Simulation summary

PET-OMAD-S (machine-learned potential) run on Cs₂NaRhCl₆ in P-3m1 finished: lowest Γ-point phonon frequency excluding acoustic modes (imaginary reported as negative) = 45.37 cm^-1
OFR2 run on MgTiAuPt in F-43m finished: volume per atom = 16.1 Å3/atom
SevenNet-0 (machine-learned potential) run on MgSbAs in I2₁2₁2₁ finished: volume per atom = 27.8 Å3/atom
DFT-r2SCAN run on InGa₂Sb₃ in C2/m finished: ΔEf = -0.13 eV/atom
DFT (LDA) run on Ta₃NbMo₃Pt in Pmmm (remark: doubtful: it includes the strain energy of another functional's geometry) finished: ΔEf = -0.25 eV/atom
DFT-r2SCAN run on K₂TiCl₂I₄ in C2/m, same cell size and shape as K₂HfCl₂I₄ (remark: doubtful) finished: average ε∞ = 4.114, n_avg (long-wavelength limit, mean over directions) = 2.028
DFT-PBEsol run on TiNb₂B₄ in Immm finished: mean density of states in a window of roughly ±0.2 eV centred on EF = 0.191 states/eV per atom, modulus of rigidity (Hill average) = 228.3 GPa, Hill Young's modulus EH = 536.1 GPa, Hill-averaged Poisson ratio = 0.174, longitudinal wave velocity of the polycrystalline aggregate = 9.396 km/s, S-wave velocity of the polycrystalline material = 5.903 km/s
rev-vdW-DF2 run on MnFeAuC in P2/m finished: mean density of states in a window of roughly ±0.4 eV centred on EF = 0.683 states/eV per atom, spin polarisation near the Fermi level = -46.04 %, largest atomic spin magnetic moment = 2.471 Bohr magnetons
DFT-HSE06 run on ZnSc₂SnN₄ in I-4, same cell size and shape as ZnAl₂SnN₄ finished: theoretical band gap Eg = 3.81 eV
WC run on ScInSnAl in Pmmm finished: mean density of states in a window of roughly ±0.2 eV centred on EF = 0.453 states/eV per atom
BEEF-vdW run on LiAuMoO₄ in I-4 finished: volume per atom = 16.6 Å3/atom
DFT (LDA) run on ScBa₂TaO₆ in Amm2 (remark: doubtful) finished: average electron effective mass = 0.43 m_0